| compound | symmetry | system | functional | remark | result |
|---|---|---|---|---|---|
| amorphous HfO2 with 6.7×10¹⁴ OH/cm² | - | reaction [C4H9O3P]H* + HfCp(NMe2)3 → [C4H9O3P]Hf(C5H5)(NMe2)2* + HNMe2 (HfCp(NMe2)3 = (cyclopentadienyl)tris(dimethylamido)hafnium) at a full inhibitor layer of butylphosphonic acid (bound by BuPO3H2 + OH* → PC4H10O3* + H2O; 3.3 per nm²), less one molecule per cell,, 1.19 nm² cell, gas at 10 Pa | transition-state theory on ωB97M-V//r2SCAN+rVV10 | not checked against measurements; from a constrained structure, not a true saddle; one patch of a glass that a learned potential made; with estimated vibrations | log10 of the rate constant of the reaction from the adsorbed state in s⁻¹ (250 °C) 4.5 |
| gaseous MoOBr2 | - | - | PBE0-D3(BJ) | - | energy of the broken-symmetry singlet relative to the triplet 27.1 kJ/mol |
| clean (001) surface of C54-TiSi2 | - | reaction [C6H6N]* + Ru(tmm)(CO)3 → [C6H6N]Ru(tmm)(CO)2* + CO (Ru(tmm)(CO)3 = tricarbonyl(trimethylenemethane)ruthenium) at a full inhibitor layer of aniline (bound by aniline → C6H6N* + H*; 4.5 per nm²), 1.57 nm² cell, gas at 10 Pa | transition-state theory on rev-vdW-DF2//r2SCAN+rVV10 | not checked against measurements; from a constrained structure, not a true saddle; the slab has a lower form; with estimated vibrations | log10 of the rate constant of the reaction from the adsorbed state in s⁻¹ (250 °C) -51.0 |
| In-Ga-Zn oxide (amorphous, 3:1:2 metal atomic ratio) | - | Zn atom (bonded to 4 O; 3.92 Å from the defect) at an O vacancy (charge +2; the missing O was bonded to 2 In and 2 Zn; nearest metals Zn at 2.1 Å, In at 2.4 Å, In at 2.5 Å, Zn at 2.5 Å and In at 3.2 Å) | r2SCAN | not checked against measurements; a learned potential made the glass; without the cell's charged background, about 0.2 eV higher per unit of positive charge; with the core hole its sign may differ | initial-state Zn 1s binding-energy shift (relative to its element's mean in the defect-free film) 0.34 eV; initial-state Zn 1s binding-energy shift (relative to the same atom without the defect) 0.15 eV |
| Mo(110)-(2×1)-O (θ = 1/2, 3-fold hollow sites) | - | N atom (in C9H17HfN2; bonded to 2 C and Hf, and to Mo of the surface) of reacted HfCp(NMe2)3 (split into C9H17HfN2 (on Mo and O) and C2H6N (on Mo)), coverage 0.89 per nm² | r2SCAN ΔSCF on r2SCAN+rVV10 geometries | not checked against measurements; other products may be lower | core-level N 1s binding-energy shift (relative to N bonded to 2 C and Hf in gaseous HfCp(NMe2)3, after adding the adsorbate-free surface's work function) 0.32 eV; initial-state part of the N 1s shift (relative to N bonded to 2 C and Hf in gaseous HfCp(NMe2)3, after adding the adsorbate-free surface's work function) 2.45 eV; final-state (screening) part of the N 1s shift (relative to N bonded to 2 C and Hf in gaseous HfCp(NMe2)3, after adding the adsorbate-free surface's work function) -2.13 eV |
| Hf0.5Zr0.5O2 with the monoclinic P21/c structure and 6.25% cationic substitution by Si | - | clamped to the polar phase's (111) plane at -1% biaxial strain, in its own lowest orientation, one quasi-random Hf15Zr15Si2O64 cell | r2SCAN+rVV10 | the monoclinic phase is strongly distorted | effective coordination number of Si 4.8; mean bond length of Si 1.742 Å; effective coordination number of Hf 6.2; mean bond length of Hf 2.111 Å; effective coordination number of Zr 6.2; mean bond length of Zr 2.120 Å |
| the gas-phase dissociative ionization e⁻ + SnCl2(NH3) → SnCl(NH3) + Cl⁺ + 2 e⁻ | - | - | ωB97M-V//ωB97X-D3(BJ) | not checked against measurements | thermochemical threshold energy at 0 K 17.15 eV |
| p(2×2) asymmetric-dimer structure of clean Ge(100) | - | reaction Ge2H6 → GeH2(GeH3)* + H*, 1.28 nm² cell | r2SCAN+rVV10 | - | Ge-Ge distance at the transition state (a bond that the reaction forms) 2.92 Å; H-Ge distance at the transition state (a bond that the reaction forms) 1.83 Å; Ge-H distance at the transition state (a bond that the reaction breaks) 1.76 Å; lower bound on the transition state's imaginary frequency 159 cm-1 |
| gas-phase reaction LaCl3(py) → LaCl3 + pyridine | - | py: pyridine | a collision-limit estimate on ωB97M(2)//PBE0-D3(BJ) | not checked against measurements | log10 of an upper bound on the high-pressure rate constant in s⁻¹ (200 °C) 3.1; log10 of an upper bound on the high-pressure rate constant in s⁻¹ (300 °C) 5.7; log10 of an upper bound on the high-pressure rate constant in s⁻¹ (400 °C) 7.6 |
| Al_Se point defect in suspended monolayer 2H-WSe2 | - | - | HSE06 | such sites, shapes and spins missed their lab check | distance from the Al atom to its nearest neighbour, W (charge +1) 3.24 Å; Bader charge of the Al atom (charge +1) 0.58 e; net spin moment (charge 0) 3 μB; distance from the Al atom to its nearest neighbour, W (charge 0) 2.73 Å; Bader charge of the Al atom (charge 0) 0.89 e; net spin moment (charge -1) 0.0 μB |
| Si2N2O | Cmc21 | Fe on Si's site, charge -2, spin 2, about C1 symmetry, nucleus: N with 2 Si at 1.64 Å and 1 Fe at 1.98 Å, 1.98 Å from the atom with the most spin, mean of 2 alike | r2SCAN on HSE06 geometries | - | quadrupole coupling eQVzz/h of ¹⁴N 1.10 MHz; net spin on the atom (in its Voronoi cell) 0.077 electrons |
| the gas-phase reaction Ru(C2H5)Cp(CO)2 + SiH(NH2)3 → RuHCp(CO)2 + Si(NH2)3(CH2CH3) | - | second reactant: a molecular model of a hydride on nitride; surface modeled: silicon nitride | transition-state theory with Eckart tunneling on PBE0-D3(BJ)//ωB97X-D3(BJ) | not checked against measurements; part of the path wasn't followed, so the barrier may be higher | log10 of the rate constant in cm³ molecule⁻¹ s⁻¹ (100 °C, high-pressure limit) -39.4; log10 of the rate constant in cm³ molecule⁻¹ s⁻¹ (200 °C, high-pressure limit) -34.4; log10 of the rate constant in cm³ molecule⁻¹ s⁻¹ (300 °C, high-pressure limit) -31.1; log10 of the rate constant in cm³ molecule⁻¹ s⁻¹ (400 °C, high-pressure limit) -28.8 |
| amorphous hydrogenated silicon nitride (SiN:H) with 20 atomic percent hydrogen (simulation cell Si44N62H26) | - | one Xe atom, at one cell's bottleneck, in a ring of 9 Si and 9 N atoms, centred 1.68 Å from the nearest atom of the undisturbed glass, closest contact Xe to H 2.42 Å | transition-state theory on r2SCAN+rVV10 | not checked against measurements; the glass is a bond-switching model; uncertain by an order of magnitude or more; a real film may be far more permeable | log10 of the permeability in mol/(m s Pa) (that cell's, dilute gas, 25 °C) -69.3; log10 of the permeability in mol/(m s Pa) (that cell's, dilute gas, 200 °C) -49.1; log10 of the permeability in mol/(m s Pa) (that cell's, dilute gas, 400 °C) -38.9 |
| elementary step Mo(NH3)(OH)* → Mo(NH3)* + OH* on the Mo/N termination of β-Mo2N(001) | - | - | rev-vdW-DF2 | this method puts whole depositions too far uphill | reaction energy (each species adsorbed separately) 0.47 eV |
| c-In2O3 | - | H-vacancy pair (H_i–V_O), charge +1, C1 symmetry | RPBE at r2SCAN's lattice | the H fills the vacancy | bond length H-In (the shortest at the defect) 2.051 Å |
| β-Ga2O3 | C2/m | interstitial O, charge +1, spin 1/2, about C1 symmetry, nucleus: O with 1 O at 1.31 Å and 2 Ga at 2.05 to 2.06 Å, part of the defect, 1.31 Å from the atom with the most spin | PBEsol on HSE06 geometries | - | isotropic ¹⁷O hyperfine coupling a -20.7 MHz; axial ¹⁷O hyperfine coupling b (A∥ = a + 2b) -66.7 MHz; quadrupole coupling eQVzz/h of ¹⁷O -12.6 MHz; net spin on the atom (in its Voronoi cell) 0.379 electrons |